[r2SCAN] Sc2Co3Ge5 (No. 36), (061) facet, NSP calculation: E_surf = 1.43 J m⁻²